tetragonal intermetallic TaWRu3Co3 in P4mm by r²SCAN => DOS within ~0.2 eV of E_F 0.768 states/eV per atom
tetragonal vanadium niobium boride (V4NbB4) in I4/m by GGA-PBEsol => DOS within ~0.2 eV of E_F 0.514 states/eV per atom, VRH shear modulus G 112.2 GPa, Young's modulus (Voigt–Reuss–Hill average) 286.6 GPa, stiffness matrix element C11 453.8 GPa, stiffness matrix element C12 114.4 GPa, stiffness matrix element C13 66.71 GPa